Calculated properties

PBEsol run on 180° domain wall on (010) in polar orthorhombic (Pca21) ZrO2, with the tetragonal pattern reversed and the polar layers in register, which is locally Pbca, strained across the polar axis by +1.5% along a and 0% along b (remark: not checked against measurements) finished: domain wall energy density = -3.2 mJ/m², Eb for whole-wall migration by one step, oxygen staying within its cation tetrahedron = 527.4 mJ/m², polarization discontinuity across the wall, O retained in its cation tetrahedron = 103.1 μC cm⁻²
r²SCAN+rVV10 run on w-CuI with a 180° domain wall on (31-40), an IDB* with a kink every 3½ cells, whose step moves those kinks, at +3% biaxial strain across the polar axis (remark: not checked against measurements) finished: domain wall energy density = 40 mJ/m², domain-wall motion barrier per unit wall area = 27.4 mJ/m², threshold field for barrier-free displacement of the whole domain wall at 0 K = 22 MV/cm, polarization difference across the domain wall = 49.4 μC cm⁻²
LDA on r²SCAN+rVV10 geometries run on (100) boundary between ferroelectric domains with polarizations 180° apart in tetragonal PbTi0.667Hf0.333O3, one random arrangement of 180 sites (remark: not checked against measurements; the walls aren't all flat) finished: domain wall energy density = 123 mJ/m²
r2SCAN run on 180° DW parallel to (10-10) in R3c LiTaO3, the X wall, at +1% biaxial strain across the polar axis (remark: not checked against measurements) finished: domain wall energy density = 85.7 mJ/m², domain-wall motion barrier per unit wall area = 10.5 mJ/m², polarization difference across the domain wall = 117.7 μC cm⁻²
PBEsol run on w-SiC with a 180° domain wall on (31-40), an IDB* with a kink every 3½ cells, whose step moves those kinks, at +4% biaxial strain across the polar axis (remark: not checked against measurements) finished: domain wall energy density = 419.2 mJ/m², domain-wall motion barrier per unit wall area = 218.0 mJ/m², polarization difference across the domain wall = 351.0 μC cm⁻²
r²SCAN+rVV10 run on w-Al0.417Ga0.583N with a 180° domain wall on (21-30), an IDB* with a kink every 2½ cells, whose step moves those kinks, one random arrangement of 216 sites (remark: not checked against measurements) finished: domain wall energy density = 366 mJ/m²
LDA on r²SCAN+rVV10 geometries run on the 180° domain wall on (010) in polar orthorhombic (Pca21) Hf0.821Ce0.179O2, with the tetragonal pattern reversed and the polar layers in register, which is locally Pbca, one random arrangement of 168 sites (remark: not checked against measurements) finished: domain wall energy density = -36 mJ/m², mean barrier for the wall to move one step, held flat (with oxygen crossing the cation plane) = 341 mJ/m²
HSE06 on r²SCAN+rVV10 geometries run on the 180° domain wall on (31-40) in wurtzite BeO, an IDB* with a kink every 3½ cells, whose step moves those kinks, at -2% biaxial strain across the polar axis (remark: not checked against measurements) finished: domain wall energy density = 249.5 mJ/m², domain-wall motion barrier per unit wall area = 161.0 mJ/m²
r2SCAN run on w-BN with a 180° domain wall on (31-40), an IDB* with a kink every 3½ cells, whose step moves those kinks, at -4% biaxial strain across the polar axis (remark: not checked against measurements) finished: domain wall energy density = 1055.7 mJ/m², domain-wall motion barrier per unit wall area = 510.9 mJ/m², polarization difference across the domain wall = 455.0 μC cm⁻²
r²SCAN+rVV10 run on w-GaN with a 180° domain wall on (10-10), the zigzag inversion boundary IDB*, at +1% biaxial strain across the polar axis (remark: not checked against measurements) finished: domain wall energy density = 322.8 mJ/m², domain-wall motion barrier per unit wall area = 513.6 mJ/m², threshold field for barrier-free displacement of the whole domain wall at 0 K = 26 MV/cm, polarization difference across the domain wall = 260.7 μC cm⁻²
HSE06 on r²SCAN+rVV10 geometries run on w-Al0.750Y0.250N with a 180° domain wall on (10-10), the zigzag inversion boundary IDB*, one random arrangement of 216 sites (remark: not checked against measurements) finished: domain wall energy density = 101 mJ/m², mean DW migration barrier, planar wall, per step = 406 mJ/m²
LDA on r²SCAN+rVV10 geometries run on w-Al0.667Sc0.167Ga0.167N with a 180° domain wall on (11-20), the armchair inversion boundary, one random arrangement of 240 sites (remark: not checked against measurements) finished: domain wall energy density = 262 mJ/m², mean DW migration barrier, planar wall, per step = 241 mJ/m²
r²SCAN on r²SCAN+rVV10 geometries run on the 180° domain wall on (11-20) in wurtzite Al0.917Ga0.083N, the armchair inversion boundary, one random arrangement of 240 sites (remark: not checked against measurements) finished: domain wall energy density = 291 mJ/m², mean DW migration barrier, planar wall, per step = 316 mJ/m²
r²SCAN+rVV10 run on w-Al0.250Ga0.750N with a 180° domain wall on (21-30), an IDB* with a kink every 2½ cells, whose step moves those kinks, one random arrangement of 216 sites (remark: not checked against measurements) finished: domain wall energy density = 374 mJ/m²
PBEsol run on (100) boundary between ferroelectric domains with polarizations 180° apart in tetragonal PbTiO3, at +1% biaxial strain across the polar axis (remark: not checked against measurements) finished: domain wall energy density = 172.7 mJ/m², domain-wall motion barrier per unit wall area = 94.0 mJ/m², polarization difference across the domain wall = 183.4 μC cm⁻²
r²SCAN+rVV10 run on the 180° domain wall on (10-10) in wurtzite Al0.250In0.750N, the zigzag inversion boundary IDB*, one random arrangement of 216 sites (remark: not checked against measurements) finished: domain wall energy density = 252 mJ/m², mean DW migration barrier, planar wall, per step = 461 mJ/m²
r²SCAN+rVV10 run on the 180° domain wall on (10-10) in wurtzite AlN, the zigzag inversion boundary IDB* (remark: not checked against measurements) finished: domain wall energy density = 256.8 mJ/m², domain-wall motion barrier per unit wall area = 535.9 mJ/m², threshold field for barrier-free displacement of the whole domain wall at 0 K = 29 MV/cm, polarization difference across the domain wall = 269.7 μC cm⁻²
r²SCAN on r²SCAN+rVV10 geometries run on w-Al0.667Gd0.333N with a 180° domain wall on (11-20), the armchair inversion boundary, one random arrangement of 240 sites (remark: not checked against measurements) finished: domain wall energy density = 212 mJ/m², mean DW migration barrier, planar wall, per step = 184 mJ/m²
HSE06 on r²SCAN+rVV10 geometries run on the 180° domain wall on (21-30) in wurtzite Ga0.500Sc0.500N, an IDB* with a kink every 2½ cells, whose step moves those kinks, one random arrangement of 216 sites (remark: not checked against measurements) finished: domain wall energy density = 185 mJ/m²
LDA on r²SCAN+rVV10 geometries run on (011)-oriented head-to-tail 90° domain wall in the Pca21 phase of HfO2, a twin that exchanges b and c, by the operation (a,c,-b) (remark: not checked against measurements) finished: domain wall energy density = 617 mJ/m², Eb for whole-wall migration by one step, oxygen staying within its cation tetrahedron = 136.2 mJ/m²
HSE06 on r²SCAN+rVV10 geometries run on w-AlP with a 180° domain wall on (21-30), an IDB* with a kink every 2½ cells, whose step moves those kinks, at +3% biaxial strain across the polar axis (remark: not checked against measurements) finished: domain wall energy density = 183.3 mJ/m², domain-wall motion barrier per unit wall area = 142.1 mJ/m²
r2SCAN run on w-ZnS with a 180° domain wall on (10-10), the zigzag inversion boundary IDB* (remark: not checked against measurements) finished: domain wall energy density = 154.7 mJ/m², domain-wall motion barrier per unit wall area = 244.1 mJ/m², polarization difference across the domain wall = 127.2 μC cm⁻²
r²SCAN+rVV10 run on w-CdSe with a 180° domain wall on (11-20), the armchair inversion boundary, at -3% biaxial strain across the polar axis (remark: not checked against measurements) finished: domain wall energy density = 159.5 mJ/m², domain-wall motion barrier per unit wall area = 120.1 mJ/m², threshold field for barrier-free displacement of the whole domain wall at 0 K = 22 MV/cm, polarization difference across the domain wall = 108.8 μC cm⁻²
HSE06 on r²SCAN+rVV10 geometries run on w-Ga0.500Sc0.500N with a 180° domain wall on (11-20), the armchair inversion boundary, one random arrangement of 240 sites (remark: not checked against measurements) finished: domain wall energy density = 175 mJ/m², mean DW migration barrier, planar wall, per step = 104 mJ/m²
LDA on r²SCAN+rVV10 geometries run on w-Al0.833B0.167N with a 180° domain wall on (11-20), the armchair inversion boundary, one random arrangement of 240 sites (remark: not checked against measurements) finished: domain wall energy density = 342 mJ/m², mean DW migration barrier, planar wall, per step = 276 mJ/m²
r²SCAN on r²SCAN+rVV10 geometries run on 180° domain wall on (010) in polar orthorhombic (Pca21) Hf0.911Si0.089O2, with the tetragonal pattern reversed and the polar layers in register, which is locally Pbca, one random arrangement of 168 sites (remark: not checked against measurements) finished: domain wall energy density = 35 mJ/m²
r²SCAN+rVV10 run on w-Al0.833Lu0.167N with a 180° domain wall on (10-10), the zigzag inversion boundary IDB*, one random arrangement of 216 sites (remark: not checked against measurements) finished: domain wall energy density = 206 mJ/m², mean DW migration barrier, planar wall, per step = 489 mJ/m²
r²SCAN+rVV10 run on w-Al0.926Sc0.037Y0.037N with a 180° domain wall on (10-10), the zigzag inversion boundary IDB*, one random arrangement of 216 sites (remark: not checked against measurements) finished: domain wall energy density = 220 mJ/m², mean DW migration barrier, planar wall, per step = 523 mJ/m²
LDA on r²SCAN+rVV10 geometries run on w-Al0.926Mg0.037Ti0.037N with a 180° domain wall on (10-10), the zigzag inversion boundary IDB*, one random arrangement of 216 sites (remark: not checked against measurements) finished: domain wall energy density = 241 mJ/m², mean DW migration barrier, planar wall, per step = 464 mJ/m²
HSE06 on r²SCAN+rVV10 geometries run on w-Al0.574Zn0.213Hf0.213N with a 180° domain wall on (10-10), the zigzag inversion boundary IDB*, one random arrangement of 216 sites (remark: not checked against measurements) finished: domain wall energy density = 192 mJ/m², mean DW migration barrier, planar wall, per step = 280 mJ/m²
PBEsol on r²SCAN+rVV10 geometries run on w-Al0.833Lu0.167N with a 180° domain wall on (11-20), the armchair inversion boundary, one random arrangement of 240 sites (remark: not checked against measurements) finished: domain wall energy density = 253 mJ/m²
PBEsol on r²SCAN+rVV10 geometries run on (100) boundary between ferroelectric domains with polarizations 180° apart in tetragonal Pb0.833Sr0.167TiO3, one random arrangement of 180 sites (remark: not checked against measurements) finished: domain wall energy density = 126 mJ/m², mean DW migration barrier, planar wall, per step = 61 mJ/m²